Calculated properties

With r²SCAN+rVV10, we obtain for TlIn₃P₄ (P4̄3m) an elastic shear modulus of 32 GPa and a Young's modulus E of 83 GPa.